TiAl2 in Pmmn, neutral Al(Ti) center, 24-atom cell, Al-rich by LDA (remark: doubtful: it includes the strain energy of another functional's geometry) => defect formation enthalpy ΔH_f -0.45 eV
In6P2As3Sb in P1, neutral V(P) center (site 2 of 2), 24-atom cell, from the pure elements by HSE06 (remark: doubtful: it includes the strain energy of another functional's geometry) => defect formation enthalpy ΔH_f 2.52 eV
Ga2Al4N3P3 in P3m1, neutral Cu(i) center, 48-atom cell, from the pure elements by PET-OMat-S (machine-learned potential) => defect formation enthalpy ΔH_f 1.60 eV
cubic Rb2TiF6 in Fm-3m, neutral Ti vacancy, 36-atom cell, from the pure elements by SevenNet-0 (machine-learned potential) => defect formation enthalpy ΔH_f 18.24 eV
SrLaAgSe3 in C2/m, neutral Ag(La) center, 36-atom cell, from the pure elements by vdW-DF-C09 (remark: doubtful: it includes the strain energy of another functional's geometry) => defect formation enthalpy ΔH_f 6.35 eV
Ta3W5C3N5 in Pm, neutral V(N) center (site 4 of 5), 32-atom cell, from the pure elements by PBEsol => defect formation enthalpy ΔH_f 0.55 eV
ScHfZr6 in Amm2, neutral Sc vacancy, 32-atom cell, from the pure elements by PBEsol => defect formation enthalpy ΔH_f 2.59 eV
VMn2Al5 in I4/mmm, neutral H(i) center, 32-atom cell, from the pure elements by PBEsol => defect formation enthalpy ΔH_f 0.31 eV
TiAlV2C4 in P-1, neutral v(V) center, 32-atom cell, from the pure elements by PBEsol => defect formation enthalpy ΔH_f 7.25 eV
Mg8Bi in I4/mmm, neutral V(Bi) center, 72-atom cell, Mg-rich by SG4 => defect formation enthalpy ΔH_f 1.25 eV
ZrNi4Ga in F-43m, neutral V(Ni) center, 24-atom cell, from the pure elements by AM05 (remark: doubtful: it includes the strain energy of another functional's geometry) => defect formation enthalpy ΔH_f 1.61 eV
BaGa2B2O7 in Cmcm, neutral B vacancy, 24-atom cell, from the pure elements by SCAN+rVV10 (remark: doubtful: it includes the strain energy of another functional's geometry) => defect formation enthalpy ΔH_f 11.07 eV
Zr2Pd9Ge in P4/mmm, neutral Zr(Pd) center (site 4 of 4), 24-atom cell, from the pure elements by PBEsol => defect formation enthalpy ΔH_f 0.43 eV
ZrTi3Te8, neutral Zr-on-Ti antisite in a sheet, 36-atom cell, from the pure elements by HSE06 (remark: doubtful: it includes the strain energy of another functional's geometry) => defect formation enthalpy ΔH_f -0.66 eV
Y2Zn4GaAl3 in P-4m2, neutral V(Y) center, 30-atom cell, from the pure elements by r²SCAN+SOC (remark: doubtful: it includes the strain energy of another functional's geometry) => defect formation enthalpy ΔH_f 3.90 eV
CsFeF3 in Pm-3m, neutral V(Cs) center, 35-atom cell, from the pure elements by r²SCAN+rVV10 (remark: doubtful: it includes the strain energy of another functional's geometry) => defect formation enthalpy ΔH_f 2.77 eV